DFT results

compound & space group & method & remark & result & experiment \\
\hline
Mg2Zr2GaAl & P-6m2 & DFT-r2SCAN & - & Im ε_inter at ħω = 0.5 eV 52; Im ε_inter at ħω = 0.75 eV 29; Im ε_inter at ħω = 1 eV 30; Im ε_inter at ħω = 1.25 eV 25; Im ε_inter at ħω = 1.5 eV 23; Im ε_inter at ħω = 2 eV 18 & - \\
O6RbTaW & #74 & DFT-HSE06 & - & calculated E_g (direct) 4.36 eV; calculated E_g (with SOC) 4.11 eV; calculated lowest direct energy gap with spin–orbit effects 4.27 eV & O6RbTaW (Fd-3m): band gap 3.8 eV (powder) \\
C3S6Ta6Y & #12 & DFT-r2SCAN & - & worst-axis ρ_0λ 202 ×10⁻¹⁶ Ω m² & - \\
Ca2F2O2 & #12 & r2SCAN shifted to the HSE06 gap & - & photon energy at which the direct absorption coefficient reaches 1 μm⁻¹ 6.35 eV; calculated absorption onset energy minus bandgap 0.55 eV; photon energy at which the direct absorption coefficient reaches 10 μm⁻¹ 8.27 eV; direct-transition absorption coefficient α(589 nm) 0.00 per μm; ideal PCE at 0.5 μm absorber thickness (direct transitions only) 0.0 % & - \\
CrPt5 & #189 & DFT-r2SCAN & - & absolute local spin moment on Cr including SOC 3.14 Bohr magnetons & - \\
GaPt2 & #225 & DFT-r2SCAN & metallic, and in good metals electrons carry most of the heat & ratio of bulk to shear moduli (K/G) 3.79; speed of sound (longitudinal) 4.09 km s⁻¹; S-wave velocity V_S 1.81 km s⁻¹; average speed of sound 2.04 km s⁻¹; characteristic Debye temperature Θ 239 K; minimum phonon thermal conductivity 0.66 W/(m K) & - \\
LuMgRbS3 & #63 & r2SCAN+rVV10 & - & NN Mg–S separation 2.38 angstrom; NN Lu–S separation 2.71 angstrom; NN Rb–S separation 3.34 angstrom & - \\
CoNa4O6Te & #13 & r2SCAN+U & - & average spin moment per Co atom including induced moments 3 Bohr magnetons & - \\